## Ag₂InBSe₄ in #82, titanium at the indium position, site fraction 1/4
r2SCAN+D3(BJ)-ATM results
cell spin magnetic moment: 1 Bohr magnetons
maximum site-projected spin moment: 0.873 Bohr magnetons